Formula & Symmetry & Theory & Calculated band gap [eV] \\
\hline
ilmenite-type cadmium metagermanate & - & DFT-HSE06 & 3.36 \\
GaSi2Te6 & C2/c & DFT-HSE06 & 0.00 \\
EuHfO3Cl & C2/m & DFT-HSE06 & 3.14 \\
Fe3OF5 & C2/m & DFT-HSE06 & 1.59 \\
SrVO3 & P4/mbm & DFT-HSE06 & 1.51 \\
CsCuAl2Br8 & P-3 & DFT-HSE06 & 3.92 \\
CsZrBS4 & P21/m & DFT-HSE06 & 2.04 \\
C8H16Br2CuN8O2 & P21/c & DFT-HSE06 & 2.99 \\